Calculated properties

Zr₂Ta₃Cr (space group R3̄m) was studied in r²SCAN, where its V/N equals 18.9 Å³ per atom. Within PET-OMat-S (machine-learned potential), Ni₃Cu₃Sn₂ (space group Pmmm) is found to have a V/N of 13.6 Å³ per atom. Within PBEsol, Ni₅Ge (space group C2/m) is found to have a V/N of 10.7 Å³ per atom. Within vdW-DF-cx, PdAu₄ (space group Immm) is found to have a V/N of 16.9 Å³ per atom. Zn4SnS5 (space group R-3m) was studied in r²SCAN, where its V/N equals 17.7 Å³ per atom. SrNi₂P₂ (space group I4/mmm) (+2.4% biaxial strain in the (110) plane) was studied in PBEsol, where its V/N equals 16.4 Å³ per atom. CuMn2NbO6 (space group R3) was studied in PBEsol, where its V/N equals 10.4 Å³ per atom. Within r2SCAN+rVV10, MnS₆F₂ (space group C2/m) (spins alternating (110) planes) is found to have a V/N of 18.2 Å³ per atom. Pb₂SnCdTe₄ (space group R3m) (R3m order with 20% unlike pairs) was studied in r²SCAN, where its V/N equals 32.5 Å³ per atom. Within SevenNet-0 (machine-learned potential), SrTiPb2O6 (space group F-43m) is found to have a V/N of 13.9 Å³ per atom. Within rVV10, C3H5AuClN (space group P21/m) is found to have a V/N of 12.1 Å³ per atom. Nb₅WMo₄ (space group P4/mmm) was studied in r²SCAN, where its V/N equals 16.7 Å³ per atom. Within WC, RbCrSe2 (space group R-3m) is found to have a V/N of 23.9 Å³ per atom. MnFe₃Pd₃Ni (space group Pmm2) (+2.4% biaxial strain in the (001) plane) was studied in PBEsol, where its V/N equals 13.3 Å³ per atom. Nb₃B₂ (space group P4/mbm) (-1.2% biaxial strain in the (001) plane) was studied in PBEsol, where its V/N equals 12.2 Å³ per atom. Within PBEsol, KNa₂Au₃AsP (space group Cm) (Cm order) is found to have a V/N of 23.0 Å³ per atom.